Mn2Pd3Cu [P4/mmm] / DFT (r2SCAN) (remark: doubtful: it relaxed to a cell whose proportions differ from the given one's by over 8%) / density of states within about 0.4 eV of the Fermi level 0.304 states/eV per atom / largest spin moment on one atom 4.239 μB
Co2Ni3Ru3 [Immm] / DFT (r2SCAN) / density of states within about 0.4 eV of the Fermi level 1.158 states/eV per atom / spin polarisation near the Fermi level -9.18 % / highest zone-centre vibration of the computed cell 254.9 cm⁻¹ / largest spin moment on one atom 1.948 μB
Sn2S3 [C2/m] / DFT (LDA) / density of states within about 0.4 eV of the Fermi level 0.348 states/eV per atom
ScHf3Ti2 [Amm2] / AM05 / density of states within about 0.4 eV of the Fermi level 1.054 states/eV per atom
Pd3Te2 [R32] / DFT (r2SCAN) / density of states within about 0.4 eV of the Fermi level 0.353 states/eV per atom
Nb2Ag [C2/m] / hybrid DFT (HSE06) / density of states within about 0.4 eV of the Fermi level 0.508 states/eV per atom / highest zone-centre vibration of the computed cell 253.5 cm⁻¹
PtBiS [P213] / DFT (LDA) / density of states within about 0.4 eV of the Fermi level 0.435 states/eV per atom
YNi4Sn [Cmmm] / HSEsol / density of states within about 0.4 eV of the Fermi level 0.485 states/eV per atom
Ti3Co2Cu [P4/mmm] / PBEsol+SOC / density of states within about 0.4 eV of the Fermi level 1.239 states/eV per atom / largest spin moment on one atom 0.446 μB / largest orbital moment on one atom, in size 0.022 μB
MgInGa4S8 [F-43m], under uniaxial strain of -2% in the [111] direction / MVS / density of states within about 0.4 eV of the Fermi level 0.172 states/eV per atom
YGa2 [P6/mmm] / DFT (LDA) / density of states within about 0.4 eV of the Fermi level 0.434 states/eV per atom
Cd3HgTl4Cl4 [I-42m] / r2SCAN+SOC / density of states within about 0.4 eV of the Fermi level 0.100 states/eV per atom